Calculated properties

* Ca2IrB (space group R3m, rhombohedral), gallium replacing boron (Ga_B), 1 out of 13: PBEsol (remark: doubtful) substitution energy E_sub -0.61 eV
* chalcopyrite CuAlSe2 (space group I-42d), Ag substituting for Al, 1 in 8: r2SCAN (remark: doubtful: the moment doesn't fit the electron count, so bands are partly filled on this k-mesh) total spin moment per cell 0.593 μB, highest spin magnetic moment among all atomic sites 0.038 μB
* ZrTa4C3 (space group P63/mmc), Sn substituting for Ta (6-fold site), 12.5% Sn: PBEsol N(E) within ~0.4 eV of E_F 0.531 states/eV per atom
* Zr3RuFe2 (space group P4/mmm, tetragonal), neutral ruthenium-site vacancy (V_Ru), 24-atom supercell: r2SCAN N(E) within ~0.4 eV of E_F 0.798 states/eV per atom, spin polarization near E_F -23.21 %, total spin moment per cell 5.872 μB, highest spin magnetic moment among all atomic sites 1.863 μB
* In2GaAlS6 (space group C2/c), (110) surface, 8.3 Å film: r2SCAN E_vac − E_VBM 6.43 eV
* Li2MgGeTe4 (space group I-4, tetragonal), neutral copper at an interstitial site (Cu_i), 32-atom cell, chemical potentials of the pure elements: HSE06 (remark: doubtful: it includes the strain energy of another functional's geometry) energy of formation 0.96 eV
* α-ferric oxide (space group R-3c, rhombohedral), (11-20)-oriented surface, 4.7 Å thick film: HSE06 calculated VBM–CBM gap 0.72 eV; vs measured: bulk Fe2O3 (hematite, R-3c): band gap 2.2 eV
* PdAl4Si (space group I4_1/amd, tetragonal), neutral silicon-site vacancy (V_Si), 48-atom cell, chemical potentials of the pure elements: LDA (remark: doubtful: it includes the strain energy of another functional's geometry) energy of formation 1.17 eV